Calculated properties

## macedonite (lead titanium oxide), Mo_Ti defect
hybrid DFT (HSE06) results
classical electron capture barrier for charge state +2: 0.15 eV

## B-niobia, Ga_Nb defect
DD-RSH-CAM results
classical electron capture barrier for charge state -1: 0.07 eV